First-principles data

Task: estimate the vdW-DF result for AgBiI4 (silver bismuth tetraiodide) (Imma, no. 74) (+1.5% shear, axes [100] and [001]) (remark: doubtful).
Answer: hole mass (harmonic mean over directions) 1.324 m_e

Task: estimate the rev-vdW-DF2 result for CdAl2SnO6 (P-3m1).
Answer: elastic constant C44 59.09 GPa and Poisson's ratio (Hill average) 0.284

Task: estimate the LDA result for MnSnN2 (P3m1, no. 156).
Answer: density of states within about 0.2 eV of the Fermi level 0.491 states/eV per atom, spin polarisation near the Fermi level -29.46 % and largest spin moment on one atom 2.115 μB

Task: estimate the GGA-PBE result for ordered PtGe0.125Si0.875 (Cm, no. 8).
Answer: energy of formation -0.64 eV per atom